{"compound": "amorphous In-Ga-Zn oxide (In:Ga:Zn = 1:3:6)", "system": "metal with a share of the trapped electrons at an O vacancy (charge 0)", "method": "r²SCAN", "remark": "such values missed their lab check; a learned potential made the glass; some sites may ionize in a larger cell; some sites include a lasting rearrangement of the glass", "mean abs(C_Q) of ⁶⁷Zn for 24 sites with Zn as that atom [MHz]": 21.1, "minimum magnitude of the ⁶⁷Zn quadrupolar coupling constant C_Q over 24 sites where that atom is Zn [MHz]": 8.9, "unsigned ⁶⁷Zn QCC (C_Q), max. over 24 Zn sites [MHz]": 50.0, "SD (1σ) of abs(C_Q) for ⁶⁷Zn over 24 Zn sites [MHz]": 10.1, "magnitude of the ⁷¹Ga quadrupole coupling constant C_Q, averaged over 31 sites where the metal is Ga [MHz]": 20.2, "smallest absolute ⁷¹Ga NQCC (C_Q) across 31 sites where that atom is Ga [MHz]": 5.6}
{"compound": "amorphous In-Ga-Zn-O (In:Ga:Zn = 1:1:2)", "system": "metal atom (of those within 4 Å) whose 1s level changes most at interstitial H (charge +1)", "method": "LAK on r2SCAN geometries", "remark": "such values missed their lab check; a learned potential made the glass; some sites include a lasting rearrangement of the glass", "mean abs(C_Q) of ⁶⁷Zn for 17 sites with Zn as that atom [MHz]": 23.4, "minimum magnitude of the ⁶⁷Zn quadrupolar coupling constant C_Q over 17 sites where that atom is Zn [MHz]": 13.0, "unsigned ⁶⁷Zn QCC (C_Q), max. over 17 Zn sites [MHz]": 50.8, "SD (1σ) of abs(C_Q) for ⁶⁷Zn over 17 Zn sites [MHz]": 9.4, "magnitude of the ⁷¹Ga quadrupole coupling constant C_Q, averaged over 11 sites where the metal is Ga [MHz]": 17.2, "smallest absolute ⁷¹Ga NQCC (C_Q) across 11 sites where that atom is Ga [MHz]": 7.0}